Simulation summary

compound, symmetry, case, experiment, method, remark, result
LuNbO4, C2/m, "(001) surface, 6.7 Å film", -, vdW-DF-cx, doubtful: it includes the strain energy of another functional's geometry, surface energy σ 1.27 J/m^2
MnCo₂PdNi₄ intermetallic, "P4̄m2, tetragonal", -, -, DFT (PBEsol), -, density of states within about 0.4 eV of the Fermi energy 1.387 states/eV per atom; spin polarization around the Fermi energy -31.66 %; maximum local spin moment 2.941 μB
RuFeRhGa, F-43m, "Ag substituting for Ru, 1 in 8", -, PBEsol+DMFT, -, long-time d-shell moment in the paramagnet (maximum over sites) 2.829 μB; largest instantaneous d-shell magnetic moment 2.997 μB
IrRhNiAl3, P3m1, "neutral Ir vacancy, 36-atom cell, from the pure elements", -, TPSS, doubtful: it includes the strain energy of another functional's geometry, formation energy E_f 1.66 eV
B20 NiSi, -, -, -, r2SCAN meta-GGA, -, density of states within about 0.4 eV of the Fermi energy 0.328 states/eV per atom
CrPd₅P (chromium palladium phosphide), "P4/mmm, tetragonal", "neutral Va_{P} defect, 28-atom host supercell, chemical potentials taken from the elemental phases", -, vdW-DF2, -, formation energy E_f 1.77 eV
GeO₂, "I4̄, tetragonal", "P_{O} defect (site 2 of 2), 1 out of 24", -, r2SCAN meta-GGA, -, substitution energy E_sub 4.11 eV
ScZrAl intermetallic, "I4mm, tetragonal", "(100)-oriented surface, slab thickness = 11.0 Å", -, MVS, -, density of states within about 0.2 eV of the Fermi energy 0.925 states/eV per atom
Fe7Ni3, -, "(100) film, about 13 Å thick ({110} on the underlying cubic axes), with Ru for the outermost Fe", -, r2SCAN meta-GGA, -, magnetization M 2.12 μB/atom
SnMoTe₄ (tin molybdenum telluride), "P6̄m2, hexagonal", "neutral Hᵢ defect, 24-atom host supercell, chemical potentials taken from the elemental phases", -, MS-PBEl, doubtful: it includes the strain energy of another functional's geometry, formation energy E_f 0.81 eV
cotunnite (PbCl₂), -, -, "band gap = 4.88 eV (orthorhombic, 298 K)", HSE06 hybrid DFT, -, theoretical largest eigenvalue gap in the neighborhood of the Fermi level 4.867 eV; theoretical energy gap between occupied and unoccupied states 4.867 eV
NbNi₂ intermetallic, -, "(001) slab, film thickness ~11 Å, plane indexed on the ordered lattice", -, EV93, -, density of states within about 0.2 eV of the Fermi energy 0.692 states/eV per atom